Computed values

SrCa [R-3m], on the lattice of BaCa
functional: HSE03
D(E) averaged from about 0.2 eV below to about 0.2 eV above EF: 1.254 states/eV per atom
average electron speed at the Fermi level: 4.179 10⁵ m/s

IrAuIn2 [Fm-3m]
functional: r2SCAN
E_f: -0.03 eV atom⁻¹

La2CuO2 [I4/mmm]
functional: HSE06
V/N: 21.6 Å3/atom

monoclinic Au2AgCuIn2 [C2, #5]
functional: AM05
remark: doubtful: it includes the strain energy of another functional's geometry
E_f: -0.07 eV atom⁻¹

rhombohedral CsIrTe2 [R-3m, #166], under uniaxial strain of +2.25% in the [0001] direction, other dimensions fixed
functional: r²SCAN+D3(BJ)-ATM
remark: without LO-TO splitting
highest phonon wavenumber at q = 0 (without LO–TO splitting): 172 cm-1

LaTlSTe [R3m]
functional: PBEsol
average ε∞: 8.786
isotropically averaged refractive index n(λ → ∞): 2.964

rhombohedral ordered In0.75Ga0.25Se0.5S0.5 [R3m, #160], biaxially strained by +2% in the (0001) plane
functional: r²SCAN+D3(BJ)-ATM
V/N: 27.5 Å3/atom

Mg3Sc4Cu [P4/mmm]
functional: PBEsol
V/N: 21.2 Å3/atom

orthorhombic Al2In2N2PAs [Pmm2, #25], +2% biaxial (100) strain at constant perpendicular cell length
functional: HSE06
computed Eg: 0.00 eV

triclinic ordered SrSe2.5S0.5 [P1, #1]
functional: mTASK
computed Eg: 1.46 eV

orthorhombic CaZn3O4 [Amm2, #38]
functional: SevenNet-0 (machine-learned potential)
remark: without LO-TO splitting
highest phonon wavenumber at q = 0 (without LO–TO splitting): 556 cm-1

monoclinic Mg2BN2Br [C2/c, #15]
functional: WC
E_f: -1.27 eV atom⁻¹